Computed values

According to r²SCAN on HSE06 geometries, an O–B defect pair (O_C–B_C) in 4H-SiC (#186) (4H polytype, charge 0, spin 1/2, on the hexagonal site of C and the quasi-cubic site of C, about Cs symmetry, nucleus: Si with 4 C at 1.88 to 1.89 Å, 2.91 Å from the atom with the most spin) (remark: the isotropic part lacks core polarization) has an isotropic ²⁹Si hyperfine coupling a of -23.6 MHz and an axial ²⁹Si hyperfine coupling b (A∥ = a + 2b) of -2.38 MHz. At the DFT-HSE06 level, a silicon–nitrogen divacancy (V_Si–V_N) in β-Si3N4 (charge +1, spin 1, on the N site with 3 Si at a mean 1.73 Å, about C1 symmetry, nucleus: Si with 4 N at 1.71 to 1.74 Å, 3.25 Å from the atom with the most spin, mean of 2 alike) (remark: the isotropic part lacks core polarization) shows an isotropic ²⁹Si hyperfine coupling a of 15.1 MHz and an axial ²⁹Si hyperfine coupling b (A∥ = a + 2b) of -0.66 MHz. According to r²SCAN on HSE06 geometries, interstitial N in alpha-quartz SiO2 (P3221) (charge -2, spin 1/2, about C1 symmetry, nucleus: Si with 4 O at 1.68 to 1.76 Å and 1 N at 1.73 Å, 1.73 Å from the atom with the most spin) (remark: this charge is never the stable one; the isotropic part lacks core polarization) has an isotropic ²⁹Si hyperfine coupling a of 32.0 MHz and an axial ²⁹Si hyperfine coupling b (A∥ = a + 2b) of -3.48 MHz. At the DFT-HSE06 level, interstitial Re in diamond cubic Si (Fd-3m) (charge -1, spin 1, about Td symmetry, nucleus: Si with 4 Si at 2.35 to 2.38 Å and 1 Re at 2.71 Å, 2.71 Å from the atom with the most spin, mean of 6 alike) (remark: sensitive to the k-mesh; rough, as it's sensitive to the k-mesh; the isotropic part lacks core polarization) shows an isotropic ²⁹Si hyperfine coupling a of 13.0 MHz and an axial ²⁹Si hyperfine coupling b (A∥ = a + 2b) of -0.58 MHz. At the r²SCAN on HSE06 geometries level, a F–vacancy defect pair (F_i–V_Ge) in zinc blende Si0.5Ge0.5 (an ordered alloy, charge -1, spin 1, about Cs symmetry, nucleus: Si with 4 Ge at 2.40 Å, 6.09 Å from the atom with the most spin, mean of 2 alike) (remark: the isotropic part lacks core polarization) shows an isotropic ²⁹Si hyperfine coupling a of -7.76 MHz and an axial ²⁹Si hyperfine coupling b (A∥ = a + 2b) of -0.84 MHz. According to PBEsol on HSE06 geometries, a silicon–nitrogen divacancy (V_Si–V_N) in sinoite (Si2N2O) (charge +1, spin 1, about C1 symmetry, nucleus: Si with 1 O at 1.61 Å and 3 N at 1.70 to 1.95 Å, 6.61 Å from the atom with the most spin) (remark: the isotropic part lacks core polarization) has an isotropic ²⁹Si hyperfine coupling a of -8.61 MHz and an axial ²⁹Si hyperfine coupling b (A∥ = a + 2b) of -1.32 MHz. According to r²SCAN on HSE06 geometries, a Si–N defect pair (Si_Hf–N_O) in monoclinic HfO2 (charge 0, spin 1/2, on the O site with 4 Hf at a mean 2.20 Å, about C1 symmetry, nucleus: Si with 3 O at 1.65 to 1.71 Å and 1 N at 1.77 Å, part of the defect, 1.77 Å from the atom with the most spin) (remark: this charge is never the stable one; the isotropic part lacks core polarization) has an isotropic ²⁹Si hyperfine coupling a of 40.2 MHz and an axial ²⁹Si hyperfine coupling b (A∥ = a + 2b) of 0.89 MHz.